r2SCAN meta-GGA run on WC-type TaN, substitutional In on the Ta site (InTa) (remark: not checked against measurements) finished: relaxation volume = 4.4 Å³, slope of the formation energy with tensile biaxial strain in the (001) plane = -133 meV/%, slope of the formation energy with tensile strain under uniaxial stress along [100] = -47 meV/%
DFT (PBEsol) run on β-Si3N4(0001) with 6.0 NH2 and 6.0 NH per nm², band of the C-C stretch of CH bonded to two C and Hf (mixed with the skeletal bend at Hf bonded to five C and three N; the lower in wavenumber of 2 such; one mode per cell) at the reacting site after the step N-H* + HfCp(NMe2)3 → N-Hf(C5H5)(NMe2)2* + HNMe2, 1.5 nm² cell (remark: the product may have lower forms) finished: mean length of the stretching bonds = 1.417 Å
r²SCAN+rVV10 run on InMe3 adsorbed on hydroxylated monoclinic HfO2(-111), with 2.3 terminal OH, 2.3 bridging OH and 2.3 H2O per nm², coverage 0.76 per nm², intact (remark: a bond of the surface opens) finished: deformation energy of the surface = 0.58 eV, deformation energy of the adsorbate = 0.28 eV, interaction energy of the deformed adsorbate and surface = -2.01 eV, nonlocal dispersion term of the adsorption energy = -0.46 eV
r2SCAN meta-GGA run on Bi at the Cu(111)/bcc Ta(110) coincidence interface, one solute atom per 0.78 nm², matched at 14:10 surface cells, rotated by 10.2°, Ta strained by 3.1% and -2.7% (remark: not checked against measurements; an idealized interface, with no sites tried inside the Ta; the conductor would break within itself first) finished: free-surface segregation energy from a substitutional site in bulk Cu (negative if bound) (solute on the Ta fracture surface) = -3.51 eV
ωB97M-V/SMD//B3LYP-D4 run on Si–C bond cleavage in the SiC or SiCO cluster model Si(OH)₂F-CH₂SiH₃ by HF in aqueous solution, 3 further explicit waters, etchant at 1 mol/L, direct path with no adduct (remark: this method missed its lab check; the change with temperature is unreliable) finished: Gibbs energy barrier at 80 °C (largest rise from the reactants or any minimum reached first) = 162.7 kJ/mol, log10 of the Eyring rate per bond in s⁻¹ (80 °C, 1 mol/L of etchant) = -11.2
r2SCAN meta-GGA run on amorphous InGaZnO_x (In/Ga/Zn molar ratio 1/1/4), In atom (neighbours O at 2.07, 2.12, 2.20, 2.25, 2.39 and 2.57 Å; nearest metal Zn at 3.11 Å; 3.91 Å from the defect) at an O vacancy holding two H (charge +1; as two H on metals; the missing O was bonded to 2 In and 2 Zn; nearest metals Zn at 2.0 Å, In at 2.0 Å, Zn at 2.2 Å, In at 2.9 Å and Ga at 3.0 Å) (remark: a learned potential made the glass; the structure isn't a minimum in HSE06; this method's Ga and In couplings were 30 to 70% too small in two measured radicals; the isotropic part lacks core polarization; this form is never the stable one in HSE06) finished: isotropic ¹¹⁵In hyperfine coupling = -42.0 MHz, principal ¹¹⁵In hyperfine value (smallest in size) = -40.7 MHz, principal ¹¹⁵In hyperfine value (middle in size) = -42.2 MHz, principal ¹¹⁵In hyperfine value (largest in size) = -43.0 MHz
r²SCAN+rVV10 run on Ca/Si co-substituted wurtzite GaN with cation-site fractions of 8.33% Ca and 8.33% Si, (0001) film at -2% biaxial strain, one quasi-random Ga40Ca4Si4N48 cell, single domain (remark: not checked against measurements) finished: piezoelectric constant e33 = 0.48 C/m², piezoelectric constant e31 = -0.56 C/m², piezoelectric constant e15 = -0.48 C/m², piezoelectric constant e31,f of a clamped film = -0.70 C/m²
ωB97M-V//r²SCAN+rVV10 run on ZrF₄ bulk (space group C2/c), etch reaction ZrF4(s) + HCl(g) → ZrF3Cl(g) + HF(g) (remark: only r2SCAN+rVV10 has a lab check's verdict) finished: overall reaction energy per atom removed = 2.84 eV
DFT (PBEsol) run on InGaZnO₄ (space group P2/m), N diffusing interstitially, with its cations ordered, path: the lowest for long-range travel along one line, charge +3 (remark: not checked against measurements) finished: migration barrier = 0.89 eV
rev-vdW-DF2 with spin-orbit coupling run on MoS₂–WS₂ bilayer stacked AbA–BaB with the upper WS₂ layer rotated in plane by 180°, sites lettered from the bottom, anions in capitals, strained to a common lattice, doped by two symmetric gates, carriers at 300 K, atoms held fixed (remark: not checked against measurements) finished: share of the carriers on layer 1 from the bottom with 3×10¹³ holes per cm² = 0.43, share of the carriers on layer 2 from the bottom with 3×10¹³ holes per cm² = 0.57, share of the carriers on layer 1 from the bottom with 1×10¹³ holes per cm² = 0.42, share of the carriers on layer 2 from the bottom with 1×10¹³ holes per cm² = 0.58, share of the carriers on layer 1 from the bottom with 0.3×10¹³ holes per cm² = 0.41, share of the carriers on layer 2 from the bottom with 0.3×10¹³ holes per cm² = 0.59
PBEsol (partly with r²SCAN force constants) + T-matrix and Boltzmann transport run on InAs, substitutional Ge on the In site (GeIn), charge +1, no free-carrier scattering, 1e20 defects/cm³ (remark: the same calculation in r2SCAN missed its lab check on dopants that give free carriers; the defect's scattering is probably a little low; the host's gap nearly or wholly closes in this functional) finished: mean phonon-defect scattering rate from the force-constant change alone (0.5 THz) = 0.020 ns⁻¹, mean phonon-defect scattering rate from the force-constant change alone (1 THz) = 1.2 ns⁻¹, mean phonon-defect scattering rate from the force-constant change alone (1.5 THz) = 30 ns⁻¹, mean phonon-defect scattering rate from the force-constant change alone (2 THz) = 36 ns⁻¹
PBEsol ΔSCF on r²SCAN+rVV10 geometries run on amorphous SiO₂ with 4.1 OH groups/nm², Al atom (in C3H7AlO; bonded to O, and to 3 O of the surface) of the adsorbed product of the step O-H* + O-AlMe(OiPr)* → (O)2Al(OiPr)* + CH4 (earlier: AlMe2(OiPr) monomer binds at O-H and loses Me as CH4), coverage 0.69 per nm² (remark: not checked against measurements; one small patch, and a learned potential made the glass; the surface is metastable, as it has a lower form; the product may have lower forms) finished: core-level Al 2p3/2 binding-energy shift (relative to Al bonded to O and 2 C in gaseous AlMe2(OiPr)) = 0.91 eV
HSE06-D3//r²SCAN+rVV10 run on AlMe2Cl adsorbed on bare anatase TiO2(101), coverage 0.86 per nm², intact (remark: not checked against measurements) finished: adsorption energy (against half a free [AlMe2Cl]2 molecule) = -1.53 eV
r²SCAN+rVV10 run on clean TiN(100), reaction RuCp2 → Ru(C5H5)* + C5H5* (dissociative adsorption), 1.16 nm² cell finished: zero-point correction to the reaction energy (from the separated reactants to the product) = -0.07 eV
transition-state theory on rev-vdW-DF2//r²SCAN+rVV10 run on Si(100)-(2×1), with one Cl on each dimer atom, SiH4 adsorbed, 1.18 nm² cell, gas at 10 Pa (remark: not checked against measurements) finished: log10 of the equilibrium fractional coverage by the intact molecule, ignoring reactions (250 °C) = -8.2
r²SCAN on r²SCAN+rVV10 geometries run on a proton bound to O at the 180° domain wall on (100) in tetragonal PbTiO3, with a and b clamped to SrTiO3, charge +1, defect at (0.5, 0.5, 0) of the non-polar parent's cell, one defect per 65 Å² of wall, wall moving held flat (remark: not checked against measurements) finished: barrier for the same area of wall without the defect = 0.331 eV
transition-state theory with Eckart tunneling on CCSD(T)//ωB97X-D3(BJ) run on gas-phase proton-transfer reaction WOCl₄ + H₂O₂ → WO(OOH)Cl₃ + HCl (remark: the same calculation in ωB97M-V missed its lab check on rates; its basis overbinds saddles with such heavy atoms, so the barrier is probably too low) finished: log10 of the rate constant in cm³ molecule⁻¹ s⁻¹ (100 °C, high-pressure limit) = -17.3, log10 of the rate constant in cm³ molecule⁻¹ s⁻¹ (200 °C, high-pressure limit) = -16.7, log10 of the rate constant in cm³ molecule⁻¹ s⁻¹ (300 °C, high-pressure limit) = -16.2, log10 of the rate constant in cm³ molecule⁻¹ s⁻¹ (400 °C, high-pressure limit) = -15.8
r2SCAN meta-GGA run on amorphous In-Ga-Zn oxide (In:Ga:Zn = 3:1:1), In atom (with a share of the trapped electrons; neighbours O at 2.12, 2.17, 2.19, 2.36 and 2.41 Å; nearest metal In at 3.04 Å; 3.37 Å from the defect) at interstitial H (charge -1; as a hydroxyl; nearest metals In at 2.5 Å, In at 2.6 Å, In at 2.7 Å, Zn at 2.8 Å and In at 2.8 Å) (remark: such values missed their lab check, which had only other elements; a learned potential made the glass; metals trap two of the electrons, and in HSE06 such forms are almost never as stable as charge +1; includes a lasting rearrangement of the glass) finished: quadrupole coupling C_Q of ¹¹⁵In = -219 MHz, field-gradient asymmetry η = 0.24
PBEsol + Landauer transport run on the bcc W(110) / Os2Al3-type Ru2Al3(110) junction, listed from the bottom up, matched at 13:3 surface cells, strained by up to 2%, each crystal's close-packed rows turned from the last one's by 1° (remark: the same calculation in r2SCAN missed its lab check on sharp joins of pure metals; an idealized interface) finished: specific resistance = 2.71 fΩ m², mean electron reflection probability (incident from the lower W) = 73.7 %, mean electron reflection probability (incident from the upper Ru2Al3) = 54.5 %, Landauer conductance per area = 0.2365 ×10¹⁵ S/m²
dielectric-dependent range-separated hybrid r²SCAN run on free-standing monolayer ZrNCl (β) (remark: such values missed their lab check) finished: valence band maximum relative to the vacuum level = -7.97 eV
r2SCAN meta-GGA run on HfZrO4 (space group Pc), C on O's site next to Sr on Hf's site, polar orthorhombic phase, Hf and Zr in alternate (001) planes, charge +4, at a 3-fold site of O, C1 symmetry, local vibrational mode: the 3rd highest of 5, mostly of atoms other than the defect's C (remark: its lab check passed, but had no case like this; the structure changed as it relaxed) finished: harmonic wavenumber = 1117 cm-1
CCSD(T)//ωB97X-D3(BJ) run on PO(OH)₂⁻ + H dissociation channel of electron attachment to an isolated H₃PO₃ molecule, parent molecule: phosphonic acid (remark: not checked against measurements) finished: thermochemical threshold energy at 0 K = 1.56 eV
ωB97X-D3(BJ) run on gaseous InCl3(NCMe), name: (acetonitrile)trichloroindium finished: In-Cl distance (center to ligand) = 2.312 Å, In-N distance = 2.286 Å, Cl-In-Cl angle = 118 degrees, smallest Cl-In-N angle = 98 degrees, largest Cl-In-N angle = 99 degrees
ωB97M-V/SMD//B3LYP-D4 with no outer waters run on aqueous [Pt(C3H4N2)(OH)(H2O)2]⁺, square planar, singlet, ligand bound by 1 ring N, protonated at ring N; ligand, in any protonation state: pyrazole finished: Wiberg bond order from Pt to the ligand's ring N = 0.51, Wiberg bond order from Pt to hydroxide = 0.56, lowest Wiberg bond order from Pt to water = 0.28, highest Wiberg bond order from Pt to water = 0.29